DFT results

BaIrO4 in C2/c was studied in HSE06, where its magnetic moment per atom equals 0.17 μB per atom.
Within r2SCAN, the NbCuSe2 (11-20) surface in P63mc (d_slab = 5.3 Å) is found to have an average nearest-neighbour interatomic distance of 2.401 Å, a geometric slab thickness excluding atomic radii of 4.155 Å and a minimum interatomic distance of 2.316 Å.
Pt substituting for Co in B2 CoAl in Pm-3m (1 in 16) was studied in PBEsol, where its substitution energy equals -0.40 eV.
CoPt2Ni4 in C2/m was studied in MACE-MPA-0 (machine-learned potential), where its average volume per atom equals 12.5 Å^3/atom.